Q: What does HISS+SOC give for ordered Cs0.25Rb0.75F2 [No. 71]?
A: The mixing energy relative to CsF2 and RbF2 in the I4/mmm structure is 4.195 meV atom⁻¹.